AuAgBr6 [P312] by r2SCAN+SOC → formation energy -0.26 eV per atom